Calculated properties

Calculations on cubic perovskite STO (-1% biaxial strain in the (110) plane) with PET-OMat-S (machine-learned potential) yield a total energy per atom referenced to zero strain of 2.739 meV/atom and an average in-plane stress (σxx + σyy)/2 (tensile > 0) of -3.633 GPa.